First-principles data

Compound; Symmetry; Case; Theory; Remark; Defect formation energy [eV]
rhombohedral ordered Ca0.5Sr0.5F2; No. 166; neutral native fluorine interstitial, 24-atom supercell, referenced to the pure elements; SevenNet-0+D3(BJ) (machine-learned potential); -; 0.13
cubic MgIr2O4; No. 227; neutral magnesium vacancy, 28-atom supercell, referenced to the pure elements; DFT-PBEsol; -; 3.20
rhombohedral ordered Ga0.2Al0.8Sb; No. 160; neutral native gallium interstitial, 40-atom supercell, referenced to the pure elements; TPSS; doubtful: it includes the strain energy of another functional's geometry; 1.75
trigonal ordered W0.5Mo0.5N; No. 156; neutral molybdenum vacancy (site 1 of 2), 32-atom supercell, referenced to the pure elements; DFT-PBE; -; 0.40
orthorhombic Co3NiSi8; No. 65; neutral cobalt vacancy (site 2 of 2), 24-atom supercell, referenced to the pure elements; PET-OMat-S (machine-learned potential); -; 2.67
monoclinic TaW3Si8; No. 12; neutral silicon vacancy (site 2 of 4), 36-atom supercell, referenced to the pure elements; PET-MAD-S 1.6 (machine-learned potential); -; 2.11
ScAl2N3; P-3m1; neutral Al-on-Sc antisite, 36-atom cell, from the pure elements; DFT (LDA); doubtful: it includes the strain energy of another functional's geometry; 1.10
InGa3Se2S2; P3m1; neutral Se-on-S antisite (next to 3 In), 32-atom cell, from the pure elements; PBE+D3(BJ); -; 0.36
monoclinic ordered W0.8Mo0.2S2; No. 8; neutral molybdenum on the sulfur site (site 2 of 10), 30-atom supercell, referenced to the pure elements; PET-OMat-S (machine-learned potential); doubtful: it includes the strain energy of another functional's geometry; 4.91
trigonal TiMoS3Se; No. 156; neutral titanium vacancy, 24-atom supercell, referenced to the pure elements; PBE+D3(BJ); -; 5.33
phenacite-type germanium nitride; -; neutral nitrogen vacancy (site 2 of 2), 28-atom host supercell, N-rich regime; SevenNet-0 (machine-learned potential); -; 2.07
orthorhombic ordered W0.5Mo0.5C; No. 25; neutral tungsten vacancy, 32-atom supercell, referenced to the pure elements; PET-OMAD-S (machine-learned potential); -; 5.22
tetragonal ordered MgTe0.5S0.5; No. 115; neutral tellurium vacancy, 32-atom supercell, referenced to the pure elements; DFT (LDA); doubtful: it includes the strain energy of another functional's geometry; 3.30
hafnium indium carbide MAX phase; -; neutral carbon vacancy, 32-atom supercell, referenced to the pure elements; DFT-r2SCAN; -; 3.86
trigonal In2Ga2SSe3; No. 156; neutral gallium vacancy (next to 1 Ga and 3 Se), 32-atom supercell, referenced to the pure elements; PBE+D3(BJ); -; 2.80
tetragonal ScZrCu2; No. 123; neutral scandium on the copper site, 32-atom supercell, referenced to the pure elements; DFT-PBEsol; -; 1.36
monoclinic ordered Zr0.25Ti0.75O2; No. 6; neutral oxygen vacancy (site 2 of 8), 24-atom supercell, referenced to the pure elements; DFT-PBEsol; -; 6.20
orthorhombic Ga2Al2P3As; No. 38; neutral arsenic vacancy, 32-atom supercell, referenced to the pure elements; PET-OMat-S (machine-learned potential); -; 3.14
orthorhombic Ta2WMoS8; No. 25; neutral tantalum vacancy (site 1 of 2), 24-atom supercell, referenced to the pure elements; optB88-vdW; -; 6.11
hexagonal NbWSe4; No. 187; neutral niobium on the tungsten site, 24-atom supercell, referenced to the pure elements; PET-OMat-S (machine-learned potential); doubtful: it includes the strain energy of another functional's geometry; -1.07
Pb3S2Se; P-3m1; neutral S vacancy (site 2 of 2), 36-atom cell, from the pure elements; SevenNet-0 (machine-learned potential); -; 1.31
tetragonal strontium magnesium tungstate; No. 87; neutral tungsten on the magnesium site, 40-atom supercell, referenced to the pure elements; DFT-r2SCAN; doubtful; 4.46
tetragonal ordered Mg0.75Zn0.25O; No. 123; neutral oxygen vacancy (site 3 of 3), 32-atom supercell at +1.6% equibiaxial strain parallel to (001), pure elements as reservoirs; DFT-PBE; -; 5.26
monoclinic Li2ZnSi3; No. 8; neutral lithium vacancy (10-fold site), 24-atom supercell, referenced to the pure elements; PET-OMAD-S (machine-learned potential); -; 0.94